First-principles data

Compound & Symmetry & System & measured & Functional & Remark & Result \\
\hline
ZrNi4Au & F-43m & - & - & r²SCAN & - & shear modulus 96 GPa; Young's modulus 248 GPa \\
ScAsS(210) surface & Pnma & - & - & r²SCAN & - & surface energy 0.58 J/m2 \\
BaSn3O4 & P-62c & start: r²SCAN & - & G₀W₀@r2SCAN & - & least direct gap by G0W0 from r2SCAN 3.13 eV; excess of the least direct gap over the band gap by G0W0 from r2SCAN 0.00 eV \\
MgBe15Sn16P32 & P-4 & - & - & r²SCAN & - & net moment 0.00 μB/atom \\
Cu2HgSnTe2S2(100) surface & C2 & - & - & r²SCAN & - & surface energy 0.27 J/m2 \\
Ba5Nb2O10 & Cmc21 & - & - & G₀W₀@r2SCAN & - & theoretical excess of the least direct gap over the band gap by G0W0, before the exciton 0.02 eV \\
orthorhombic Al2Mo3O12 & - & vanadium substituting for Al & - & r2SCAN, against HSE06's band edges & - & defect's donor level, below the conduction-band bottom 2.74 eV; defect's acceptor level, above the valence-band top 3.98 eV; defect's deepest level, from the nearer band edge 2.54 eV \\
La2Zr2O7 pyrochlore & - & - & - & HSE & - & theoretical least direct gap 5.59 eV; theoretical band gap with spin-orbit coupling 5.56 eV \\
CdGa4Sb4Se(11-20) surface & R3m & - & - & RPBE & relaxed again to a volume 9% larger than its try's & adsorption energy of C by RPBE 4.34 eV \\
PbY2Te4 & P2/m & - & - & r2SCAN+rVV10 & - & density 5.99 g/cm³; energy above competing phases 34 meV/atom; cohesive energy 4.41 eV/atom \\
ScNiB2 & Pnma & - & - & r²SCAN & - & energy of formation -0.70 eV/atom \\
ordered GaTe0.5S2.5 & P1 & - & - & r2SCAN+rVV10 & - & electrons' least distance to the next band, among the states near their edge 0.31 eV; electron mass in the lightest direction 0.35 mₑ; electron mass in the heaviest direction 4.17 mₑ; distance from the electrons' edge to the other spin's 0.00 eV; electrons' distance to the next band at their edge 0.39 eV; holes' least distance to the next band, among the states near their edge 0.19 eV \\
Ti2SiC MAX phase & - & - & - & r²SCAN & - & bulk modulus 175 GPa \\
C14 SrMg2 & P63/mmc & - & - & r²SCAN & - & net moment 0.00 μB/atom \\
orthorhombic In2Mo3O12(010) surface & - & - & - & r²SCAN & - & surface energy 0.60 J/m2 \\
HfTaSe & P4/nmm & - & - & optB86b-vdW & - & net moment 0.00 μB/atom \\
Ag2MgGeTe4 & I-4 & neutral vacant Te site (Va_Te) & - & r2SCAN+rVV10 & - & change of the net moment by a vacancy 0.00 μB \\
BaTeO3 & P21/m & (001) surface, atoms: as cut, against: SiC & - & r²SCAN & - & semilocal ionisation energy 5.66 eV; semilocal electron affinity 2.49 eV \\
Cu3Au-type La3In & Pm-3m & - & - & GGA-PBEsol & - & net moment 0.00 μB/atom \\
Sc4Bi3Se & R-3m & - & - & r²SCAN & - & density 7.26 g/cm³; energy above competing phases 40 meV/atom; cohesive energy 4.24 eV/atom; states at Fermi level 0.29 per eV per atom \\
LaAg2Bi2 & P4/nmm & - & - & r²SCAN & - & density 9.25 g/cm³; energy above competing phases 217 meV/atom; cohesive energy 3.18 eV/atom; states at Fermi level 0.36 per eV per atom \\
Ca2Ag2Hg & C2/m & - & - & r2SCAN+rVV10 & - & elongation of the equilibrium shape 1.02; flatness of the equilibrium shape 1.05; share of the equilibrium shape on its main form of face 22 %; mean surface energy of the equilibrium shape 0.884 J/m²; formation energy of a 5 nm particle -0.212 eV per atom; sphericity of the equilibrium shape 0.96 \\
Sc5O6(10-1) surface & C2/m & - & - & r2SCAN+rVV10 & - & surface energy 1.32 J/m2 \\
NaSrFeF6 & P212121 & - & - & GGA-PBEsol & - & theoretical least direct gap 1.60 eV; theoretical band gap with spin-orbit coupling 1.57 eV \\
Hf4SiC2 & Cmcm & - & - & GGA-PBEsol & - & bulk modulus 186 GPa \\
Ca3CTe & Pm-3m & - & - & r²SCAN & - & theoretical band gap 0.00 eV \\
Nb2SeF14(100) surface & P21/c & - & - & r2SCAN+rVV10 & - & surface energy 0.09 J/m2 \\
AgCuInGaTe4 & I-4 & - & - & r²SCAN & - & shear modulus 20 GPa; Young's modulus 52 GPa \\
AgCuCdGeSe4 & I-4 & - & - & HSE06+D3 & - & net moment 0.00 μB/atom \\
Mo2N(10-13) surface & P63/mmc & - & Mo2N (phase not stated): work function = 5.33 eV & r²SCAN & - & work function 4.25 eV \\
BiSbS3 & Pnma & Hf substituting for Bi (Hf_Bi) & - & a hydrogen-like model (on r2SCAN+rVV10's band mass) & a hydrogen-like estimate & defect's donor level, below the conduction-band bottom 0.00 eV \\
Cu8Ga7AlO16 & C2/m & - & - & r2SCANh & - & density 6.21 g/cm³; energy above competing phases 3 meV/atom \\